First-principles data

Within ωB97M-V//ωB97X-D3(BJ), a reaction intermediate of Mo(CO)5 + HI → MoHI(CO)5 (oxidative addition, gas phase) (singlet, with both the old and the new bonds) (remark: not checked against measurements) is found to have a H(298 K) − ΣH(free reactants, 298 K) of -64.1 kJ/mol.
the product complex of the gas-phase protolysis Rh(MeCp)(chd) + HCl → Rh(chd)Cl + MeCpH (singlet; MeCpH: 1-methylcyclopentadiene, chd: 1,3-cyclohexadiene) was studied in ωB97M-V//ωB97X-D3(BJ) (remark: not checked against measurements), where its H(298 K) − ΣH(free reactants, 298 K) equals -10.7 kJ/mol.
an intermediate complex in the gas-phase conversion of PtCl2(CO)2 and Si2H6 into Pt(SiH3)Cl(CO)2 and SiH3Cl (singlet, whose only reacting bonds are the old Pt-Cl and the new Pt-Si) was studied in PW6B95-D3(BJ)//ωB97X-D3(BJ) (remark: not checked against measurements), where its H(298 K) − ΣH(free reactants, 298 K) equals -19.3 kJ/mol.
the reactant complex of the gas-phase reaction Mo(cyclo[CH2CHCHCHCHCHCH])(CO)2 + Si(OH)(NH2)3 → MoH(cyclo[CH2CHCHCHCHCHCH])(OSi(NH2)3)(CO)2 (singlet; second reactant: a molecular model of a silanol on nitride; surface modeled: silicon nitride) was studied in PBE0-D3(BJ)//ωB97X-D3(BJ) (remark: not checked against measurements), where its H(298 K) − ΣH(free reactants, 298 K) equals -121.3 kJ/mol.
the reactant complex of the gas-phase reaction Ti(N(CH3)2)4 + C6H5OH → Ti(OC6H5)(N(CH3)2)3 + HN(CH3)2 (singlet; second reactant: a molecular model of a phenolic hydroxyl; surface modeled: an oxidised carbon mask, or a resist) was studied in ωB97M-V//ωB97X-D3(BJ) (remark: not checked against measurements), where its H(298 K) − ΣH(free reactants, 298 K) equals -39.3 kJ/mol.
the precursor complex in the gas-phase ligand metathesis of WF6 with SiH3N(CH3)2 yielding W(N(CH3)2)F5 and SiH3F (singlet) was studied in PW6B95-D3(BJ)//ωB97X-D3(BJ) (remark: not checked against measurements), where its H(298 K) − ΣH(free reactants, 298 K) equals -27.1 kJ/mol.
Within PBE0-D3(BJ)//ωB97X-D3(BJ), the pre-reactive complex for CH3CH2OH + cyclo-(OSiH2OSiH2OSiH2OSiH2) → CH3CH2OSiH2OSiH2OSiH2OSiH2OH (gas phase) (singlet; second reactant: a molecular model of a siloxane ring of four Si; surface modeled: silica) (remark: not checked against measurements) is found to have a H(298 K) − ΣH(free reactants, 298 K) of -25.7 kJ/mol.
the reactant complex (RC) of the protolysis AlH(CH3)2(g) + CH3OH(g) → Al(CH3O)(CH3)2(g) + H2(g) (singlet) was studied in PW6B95-D3(BJ)//ωB97X-D3(BJ) (remark: not checked against measurements), where its H(298 K) − ΣH(free reactants, 298 K) equals -80.3 kJ/mol.